DFT results

Within DFT (LDA), Ba1 O4 Sn3 (Cm, #8) is found to have a me* of 0.46 mₑ.

Within DFT-PBEsol, a sheet of AgBiCl4 (+4% uniaxial strain along a shortest lattice vector) is found to have a me* of 0.52 mₑ.

Ge2 Hf1 O8 Sn1 (Cmm2, #35) (biaxial ε∥ = +1.2%, (010) plane) was studied in DFT (LDA), where its me* equals 0.25 mₑ.

Within r²SCAN+D3(BJ), H2SeO4 (P212121) is found to have a me* of 0.62 mₑ.

Within DFT-PBEsol, Nb1 O5 Ta1 (Pm, #6) (biaxial ε∥ = +1.6%, (001) plane) (remark: doubtful) is found to have a me* of 0.44 mₑ.

Experiment gives unstrained ZnSe (phase not stated) an electron mass of 0.145 m_e (single crystal, 1.5 K, polaron (cyclotron) mass, isotropic, cyclotron resonance). Within DFT-PBEsol, ZnSe (zinc monoselenide) (R3m, #160) (biaxial ε∥ = +1%, (0001) plane) is found to have a me* of 0.09 mₑ.

ordered Sn₀.₂₅Si₀.₇₅C (Amm2, #38) (ε_[100] = -1.6%, uniaxial) was studied in DFT (LDA), where its me* equals 0.29 mₑ.

Within DFT-PBEsol, In2Al2P3As (Pm) (on the lattice of In2Al2P3Sb) is found to have a me* of 0.08 mₑ.

Within DFT-PBEsol, Ge1 O6 Si2 (C2, #5) ((001) plane strained biaxially by +3%, remaining dimensions unchanged) is found to have a me* of 0.53 mₑ.

Ga4 Mg1 O8 Zn1 (F4̄3m, #216) (biaxial ε∥ = +2.4%, (110) plane) was studied in DFT (LDA), where its me* equals 0.23 mₑ.

C3 Pb1 Si2 (P6₃mc, #186) (biaxial ε∥ = +1.5%, (112̄0) plane) was studied in DFT-PBEsol (remark: doubtful: the gap is so narrow that the bands may be inverted), where its me* equals 0.60 mₑ.

Within GLLB-SC, defect chalcopyrite HgGa2Se4 (I-4) (-1% biaxial strain in the (110) plane) is found to have a me* of 0.14 mₑ.